Calculated properties

Task: estimate the optPBE-vdW result for Se$_{\mathrm{Cl}}$ in a sheet of RuTlOCl$_4$ (substituted fraction x = 1/16) (remark: doubtful).
Answer: E$_{vac}$ − E$_F$ 6.58 eV

Task: estimate the DFT (r2SCAN) result for neutral Mo$_{\mathrm{Se}}$ (site 4 of 4) in Mo$_4$SSe$_4$Te$_3$ [Cm, #8] (24 atoms/cell).
Answer: total spin moment per cell 2 μB and highest spin moment of any atom 1.879 μB